The neutral aluminum self-interstitial in CaAl2S2Se2 (Cccm) (56-atom cell) was studied in DD-PBE0, where its calculated largest energy gap near the Fermi level equals 1.972 eV, its calculated energy gap between occupied and unoccupied states equals 1.853 eV, its total spin magnetic moment of the cell equals 1 Bohr magnetons and its largest local magnetic moment (spin contribution) equals 0.350 Bohr magnetons.
Within HLE16, Ba2Ag2SeTeF2 (P4mm) is found to have a calculated largest energy gap near the Fermi level of 2.627 eV and a calculated energy gap between occupied and unoccupied states of 2.627 eV.